DFT results

Compound; Functional; Minimum Ru(ads)-Ru(surf) bond distance [Å]; Shortest adsorbate-to-substrate C–Ru bond distance [Å]; d(Ru–C) in the adsorbate [Å]; d(Ru–O) in the adsorbate [Å]; d(C–O) in the adsorbate [Å]
Ru(CO)(ads) on Ru(10-11); rev-vdW-DF2; 2.49; 1.98; 2.11; 2.21; 1.24